{"formula": "slab model of the tetragonal HfO2 (101) surface (P42/nmc, free-standing, 6 cation layers)", "case": "hkl for a 3.6 × 3.6 × 5.2 Å cell, adsorbate-free, 2 Hf → Al substitution + 1 O vacancy per 45 Å² cell, Al in cation layer 1 from the surface", "xc": "LDA on r2SCAN+rVV10 geometries", "remark": "the same calculation in r2SCAN+rVV10 missed its lab check; the doped film is only metastable; the doped film is only metastable with the dopants in the middle", "ΔE_seg vs. mid-slab site (< 0 if segregation is favored) [eV per Al]": -0.508}